Computed values

Formula, Space group, Case, Functional, Remark, Result, expt.
electron-induced dipolar dissociation of gaseous SiH(OSiH3) into SiH⁺ and SiH3O⁻, -, -, CCSD(T)//ωB97X-D3(BJ), not checked against measurements, thermochemical threshold energy at 0 K 9.99 eV, -
gas-phase dissociation Si(nPr)Cl2 → SiCl2 + nPr, -, -, r²SCAN-D4//ωB97X-D3(BJ), not checked against measurements, bond dissociation energy at 0 K 1.99 eV, -
amorphous Al2O3 with 7.2 OH per nm², -, "C atom (bonded to 2 H, C and Al; C-C 1.54 Å, C-Al 1.99 Å; one of 2 alike) of intact adsorbed AlEt3, coverage 0.90 per nm²", r²SCAN ΔSCF on r²SCAN+rVV10 geometries, "not checked against measurements; one small patch, and a learned potential made the glass; the surface is metastable, as it has a lower form", "core-level C 1s binding-energy shift (relative to C bonded to 2 H, C and Al in gaseous AlEt3) -1.52 eV; initial-state part of the C 1s shift (relative to C bonded to 2 H, C and Al in gaseous AlEt3) -0.90 eV; final-state (screening) part of the C 1s shift (relative to C bonded to 2 H, C and Al in gaseous AlEt3) -0.62 eV", -
amorphous indium-gallium oxide (3:1 In:Ga), -, "O atom (bonded to 2 In and 1 Ga at 1.81 to 2.24 Å), defect-free quenched configuration #2", DFT (r2SCAN), such values missed their lab check; a learned potential made the glass, quadrupole coupling C_Q of ¹⁷O 3.97 MHz; field-gradient asymmetry η 0.64, -
non-crystalline In–Ga–Zn oxide with [In]:[Ga]:[Zn] = 4:2:3, -, "In atom (bonded to 5 O; 3.77 Å from the defect) at an O vacancy (charge 0; the missing O was bonded to 3 In and 1 Zn; nearest metals In at 1.7 Å, In at 2.1 Å, Zn at 2.4 Å, In at 2.7 Å and Zn at 3.1 Å)", LAK on r²SCAN geometries, "such values missed their lab check, which had only other elements; a learned potential made the glass; it may ionize in a larger cell; the sign means little, as η is near 1", quadrupole coupling C_Q of ¹¹⁵In 164 MHz, -
an isolated pair of neutral Ir and Pt atoms, -, lowest electronic state found, scalar-relativistic r²SCAN, -, energy of the next electron configuration found above the lowest (0.45 Å apart) 0.45 eV; energy of the next electron configuration found above the lowest (0.5 Å apart) 0.49 eV; energy of the next electron configuration found above the lowest (0.6 Å apart) 0.11 eV; energy of the next electron configuration found above the lowest (0.7 Å apart) 0.14 eV; energy of the next electron configuration found above the lowest (0.8 Å apart) 0.61 eV; energy of the next electron configuration found above the lowest (1 Å apart) 0.95 eV, -
β-Si3N4, -, "Cr_Si, charge -1, spin 3/2, about Cs symmetry, nucleus: Si with 4 N at 1.68 to 1.76 Å, 3.0 Å from the atom with the most spin, mean of 2 alike", hybrid DFT (HSE06), the isotropic part lacks core polarization, isotropic ²⁹Si hyperfine coupling a -3.14 MHz; axial ²⁹Si hyperfine coupling b (A∥ = a + 2b) -0.75 MHz, -
monoclinic (P21/c) HfO2 with Sr on 3.12% of the cation sites and compensating vacancies on 1.56% of the O sites, -, "clamped to the polar phase's (111) plane at +1% biaxial strain, in its own lowest orientation, one quasi-random Hf31SrO63 cell", r²SCAN+rVV10, not checked against measurements, computed band gap (counting any defect levels) 4.17 eV, -
gas-phase dissociative ionization e⁻ + CoCl2(NMe3) → CoCl(NMe3) + Cl⁺ + 2 e⁻, -, -, PBE0-D3(BJ)//ωB97X-D3(BJ), not checked against measurements, thermochemical threshold energy at 0 K 16.82 eV, -
low-density amorphous InGaZnO4 (5.53 g/cm³), -, "O atom (bonded to 1 In and 2 Ga; 3.86 Å from the defect) at an O vacancy (charge +2; the missing O was bonded to 3 In and 1 Zn; nearest metals In at 2.2 Å, In at 2.4 Å, In at 2.8 Å, In at 3.3 Å and Zn at 3.5 Å)", DFT (r2SCAN), such values missed their lab check; a learned potential made the glass; includes a lasting rearrangement of the glass, quadrupole coupling C_Q of ¹⁷O 6.40 MHz; field-gradient asymmetry η 0.10, -
the gas-phase dissociative ionization e⁻ + ScI2(OH) → ScI2 + OH⁺ + 2 e⁻, -, -, PBE0-D3(BJ)//ωB97X-D3(BJ), not checked against measurements, thermochemical threshold energy at 0 K 18.28 eV, -
aqueous cleavage of the Si-O bond of SiF3-OB(OH)3⁻ (a cluster model of borosilicate glass) by acid hydrolysis with H3O⁺, -, "3 additional explicit water molecules, 1 M etchant, associative mechanism", ωB97M-V/SMD//B3LYP-D4, this method missed its lab check, gas-phase electronic part of the Gibbs energy barrier at 25 °C 105.6 kJ/mol; continuum solvation part of the Gibbs energy barrier at 25 °C -80.7 kJ/mol; zero-point part of the Gibbs energy barrier at 25 °C -5.6 kJ/mol; thermal enthalpy part of the Gibbs energy barrier at 25 °C -4.4 kJ/mol; entropic (-TΔS) part of the Gibbs energy barrier at 25 °C 10.3 kJ/mol, -
gas-phase dissociation InMe(NEtMe)⁺ → In(NEtMe) + CH3⁺, -, -, ωB97M-V//ωB97X-D3(BJ), not checked against measurements, dissociation energy at 0 K 4.67 eV, -
amorphous HfSiO4, -, "reaction Hf-O + H2O → Hf-OH + H-O of one molecule with one Hf-O bond, lowest found in a search over such bonds", rev-vdW-DF2 on r²SCAN+rVV10 geometries, the same calculation in r2SCAN+rVV10 missed its lab check on reaction energies; a learned potential made the glass; the search is unsure in glasses with a metal; the attacked bond doesn't fully break, "reaction energy (from the free gas and the empty glass, negative if favourable) -1.53 eV", -
reaction MoOS(g) → MoS(g) + O(g), -, -, ωB97M-V//ωB97X-D3(BJ), not checked against measurements, bond dissociation energy at 0 K 6.16 eV, -
amorphous In-Ga-Zn oxide (In:Ga:Zn = 1:3:6), -, "O atom (bonded to 1 In, 1 Ga and 2 Zn; 2.63 Å from the defect) at an O vacancy (charge 0; the missing O was bonded to 1 Ga and 3 Zn; nearest metals Zn at 1.5 Å, Ga at 1.5 Å, Zn at 2.0 Å, Zn at 2.3 Å and Zn at 3.4 Å)", LAK on r²SCAN geometries, such values missed their lab check; a learned potential made the glass, quadrupole coupling C_Q of ¹⁷O -2.69 MHz, -
clean Si(001)-(2×1) with rebonded SB steps, -, "reaction SiH3CH3(g) → SiH2CH3* + H* (dissociative adsorption) at the two atoms of the upper terrace's last dimer (bare Si and bare Si), lateral cell area of 4.73 nm²", RPBE//r²SCAN+rVV10, "not checked against measurements; the steps were kept buckled, though a level form with spins is lower in some methods", reaction energy (from the separated reactants to the product) -1.64 eV, -
MoI/Mo(111), -, -, rev-vdW-DF2, -, shortest bond from adsorbate Mo to surface Mo 2.41 Å; shortest bond from adsorbate I to surface Mo 2.88 Å; Mo-I bond length within the adsorbate 3.01 Å, -
orthorhombic Mo2C, -, -, optB88-vdW//rev-vdW-DF2, not checked against measurements, formation energy -0.15 eV per atom, "formation enthalpy -52.3 kJ/mol (orthorhombic, 298 K)"
Cl substituting for Si at the coincidence interface of tetragonal MoSi2(110) with Si-terminated 3C-SiC(111), -, "one solute atom per 0.71 nm², matched at 4:9 surface cells, rotated by 0.1°, SiC strained by -2% and -2.3%", DFT-PBEsol, "the same calculation in r2SCAN missed its lab check; an idealized interface, with no sites tried inside the SiC", Rice-Wang change in the work of separation per solute atom (negative if embrittling) (solute on the MoSi2 fracture surface) -1.38 eV, -
neutral Br atom interacting with a neutral Tl atom in vacuum, -, "lowest-energy state found, ratio of the interatomic potential to the unscreened nuclear repulsion", scalar-relativistic r²SCAN, "not checked against measurements; lacks spin-orbit coupling, which matters here", screening function (1.8 Å apart) 0.000236; screening function (2 Å apart) -1.11e-05; screening function (2.2 Å apart) -0.000149, -
gas-phase dissociative ionization e⁻ + AlH3(thf) → AlH2(thf)⁺ + H + 2 e⁻, -, thf: tetrahydrofuran, CCSD(T)//ωB97X-D3(BJ), not checked against measurements, thermochemical threshold energy at 0 K 8.71 eV, -
non-crystalline In–Ga–Zn oxide with [In]:[Ga]:[Zn] = 3:1:2, -, "In atom (bonded to 5 O; to 6 O without the defect; 2.47 Å from the defect) at an O vacancy holding one H (charge -1; as H on metal; the missing O was bonded to 3 In and 1 Zn; nearest metals Zn at 1.7 Å, In at 2.1 Å, In at 2.4 Å, In at 2.5 Å and In at 3.5 Å)", LAK on r²SCAN geometries, "such values missed their lab check, which had only other elements; a learned potential made the glass; it may ionize in a larger cell; metals trap two of the electrons, and in HSE06 such forms are almost never as stable as charge +1", quadrupole coupling C_Q of ¹¹⁵In -91 MHz, -
adsorbate-free Rh(111), -, "C atom (bonded to O and Co, and to Rh of the surface; one of 2 alike) of intact adsorbed dicobalt hexacarbonyl tert-butylacetylene, at a coverage of 1.01/nm²", PBEsol ΔSCF on r²SCAN+rVV10 geometries, "not checked against measurements; at best metastable, as a reacted form is lower", "core-level C 1s binding-energy shift (relative to C bonded to O and Co in gaseous CCTBA, after adding the adsorbate-free surface's work function) -2.22 eV", -
rhombohedral InGaZnO4 (R3m) with Nb substituting for 25% of the Zn (3.1×10²¹ dopants per cm³), -, "periodically doped crystal, Ga and Zn segregated by layer, neutral dopants, cell held at the pristine r2SCAN size and shape, no spin-orbit interaction", HSE06 on r²SCAN geometries, not checked against measurements, shift of the conduction band edge on doping (aligned at the host's cores) -0.283 eV; spectral weight kept by the conduction band edge 96 %; share of the conduction band edge on Nb 1.2 %; spin splitting of the conduction band edge (minority minus majority) 0.094 eV, -
orthorhombic RbHg2, Imma, "crystal structure from r²SCAN, cell edges a, b, c in order of increasing length", LAK, -, mean Fermi velocity 6.19 ×10⁵ m/s, -
CH3C(a) → CH2C(a) + H(a) on the Si-terminated (10-12) face of TaSi2, -, -, harmonic transition-state theory on RPBE//rev-vdW-DF2, -, "log10 of the forward rate constant in s⁻¹ (200 °C) 3.5; log10 of the forward rate constant in s⁻¹ (300 °C) 5.1; log10 of the forward rate constant in s⁻¹ (400 °C) 6.3; log10 of the backward rate constant in s⁻¹ (300 °C, per site at unit coverages) 7.3", -
an antiparallel bilayer of MgCl2 on H-MoTe2 in AbA BaC stacking, -, "sites lettered from the bottom, anions in capitals, strained to a common lattice", rev-vdW-DF2 with spin-orbit coupling, not checked against measurements, valence band maximum relative to the vacuum above (at K) -4.836 eV; share of the valence band maximum on layer 1 from the bottom 100 %; share of the valence band maximum on layer 2 from the bottom 0.00 %; conduction band minimum relative to the vacuum above (at K) -3.901 eV; share of the conduction band minimum on layer 1 from the bottom 100 %; share of the conduction band minimum on layer 2 from the bottom 0.00 %, -
freestanding (001)-oriented rutile TiO2 (P42/mnm) film 10 cation layers thick, -, "2 by 2 cell, each surface having taken up 2 H2O for every 84 Å²", LDA on r²SCAN+rVV10 geometries, the same calculation in r2SCAN+rVV10 missed its lab check, "surface energy (mean of both faces, relative to the crystal and free H2O at 0 K) 1.00 J/m²; energy change from the bare film (per H2O taken up, negative if favorable) -1.551 eV", -
α-cristobalite SiO2(101) surface with 4.9 single silanols/nm², -, "etch step (*O)2SiF2 + PF3(g) → (*O)SiF3 + *OPF2 (PF3 breaking the Si-O back bond; once the site has reacted with 1 HF), 1.63 nm² slab model", r²SCAN+rVV10, -, "highest occupied level of the slab (before the step, relative to vacuum) -8.20 eV; lowest unoccupied level of the slab (before the step, relative to vacuum) -1.59 eV; change in the cell's outward dipole (at the transition state, from the surface before the step) -0.15 e Å", -
gaseous TaO⁻, -, "triplet, anion of: tantalum monoxide", PBE0-D3(BJ)//ωB97X-D3(BJ), "the singlet is spin-contaminated, so the true gap is probably about twice this", electronic energy of the singlet relative to the triplet 0.29 eV, -
the gas-phase dissociative electron attachment e⁻ + C2HF5 → CF3CHF⁻ + F, -, parent molecule: pentafluoroethane, PBE0-D3(BJ)//ωB97X-D3(BJ), not checked against measurements, thermochemical threshold energy at 0 K 3.60 eV, -